Computed values

According to GGA-PBE, the (100) facet of Al1 In6 [C2/m, monoclinic] (17.5 Å thick layer) has a work function of 3.87 eV.
At the GGA-PBEsol level, the (10-10) facet of Al6 As5 Sb1 [P31m, trigonal] (6.1 Å thick layer) shows an electron affinity of 4.55 eV.
At the PET-MAD-S 1.6 (machine-learned potential) level, the (110) facet of fluorite-type cobalt disilicide (5.6 Å thick layer) shows a surface energy of 1.84 J/m2.
At the GGA-PBEsol level, a sulfur substitutional on fluorine (S_F) (next to 1 Ba, 2 F and 2 Sr) in Ba1 F2 I2 Sr1 [P21/m, monoclinic] (1 of 8 replaced) shows a net spin moment of the cell of 1 μB and a largest spin moment on one atom of 0.383 μB.
According to GGA-PBE, neutral antisite silicon on the nickel sublattice (Si_Ni) in Co1 Ni1 Si4 [P4/mmm, tetragonal] (24 atoms/cell) has a density of states within about 0.4 eV of the Fermi level of 0.262 states/eV per atom.
At the HSE level, delafossite YCuO2 [R-3m, rhombohedral] shows a theoretical band gap of 3.86 eV. In the lab, YCuO2 (phase not stated) shows an optical gap of 3.5 eV.
According to WC, C1 N1 Ti1 Zr1 [R3m, rhombohedral] has a density of states within about 0.4 eV of the Fermi level of 0.300 states/eV per atom.
At the HSE06@PBE level, monoclinic gallium oxide shows a theoretical band gap of 4.29 eV. Experiment gives it a band gap of 4.85 eV (300 K).
At the rev-vdW-DF2 level, ordered Mg0.75Zn0.25I2 [P-3m1, trigonal] shows a hole mass (harmonic mean over directions) of 0.614 m_e, a shear modulus (Hill average) of 10.16 GPa, a Young's modulus (Hill average) of 25.71 GPa, an elastic constant C11 of 48.23 GPa, an elastic constant C12 of 15.76 GPa and an elastic constant C13 of 6.93 GPa.
At the SevenNet-0 (machine-learned potential) level, LiAg3C2O6 [P1] shows a shear modulus (Hill average) of 9.38 GPa, a Young's modulus (Hill average) of 25.73 GPa, a highest zone-centre vibration of the computed cell of 1483 cm⁻¹, a Poisson's ratio (Hill average) of 0.372, a longitudinal speed of sound in a polycrystal of 3.100 km/s and a transverse speed of sound in a polycrystal of 1.401 km/s.
At the vdW-DF level, the (110) facet of zircon-type bismuth vanadate (5.2 Å thick layer) shows an electron affinity of 4.48 eV.
According to PBE+D3(BJ), P substituting for Se in Mo2S2SeTe [P3m1] (1 in 4) has a lattice constant a of 3.254 Å, a lattice constant c of 12.48 Å, a mean distance from the doped site to its 3 nearest neighbours of 2.379 Å and a change in volume per atom of -1.333 %.
At the LDA level, the (10-10) facet of C14 ZrOs2 (13.4 Å thick layer) shows a density of states within about 0.2 eV of the Fermi level of 1.134 states/eV per atom.
At the GGA-PBEsol level, a neutral Si vacancy in ZrBeSi [P63/mmc] (24-atom cell, from the pure elements) (remark: doubtful) shows a defect formation energy of 3.73 eV.
According to LDA, a neutral missing nitrogen atom (V_N) (site 2 of 2) in molybdenum mononitride [P31c, trigonal] (48 atoms/cell) has a mean outward shift of the defect site's first shell of neighbours of 0.013 Å and a largest shift of a host atom of 0.042 Å.
At the r²SCAN level, the (010) facet of ordered Mg0.5Zn0.5O [C2/m, monoclinic] (6.0 Å thick layer) shows an ionization energy of 5.06 eV.